bond scission of adsorbed Al(CH3)2F that gives Al(CH3)2* and F* on molybdenum (110) by RPBE//rev-vdW-DF2 -> energy of the transition state relative to the gas-phase reactant -0.24 eV
MoOBr4(ads) → MoOBr3(ads) + Br(ads) on hexagonal MoSi2(10-11) (Si termination) by optB88-vdW//rev-vdW-DF2 (remark: this method puts whole depositions too far uphill; the surface itself rearranges) -> reaction energy (each species adsorbed separately) -1.07 eV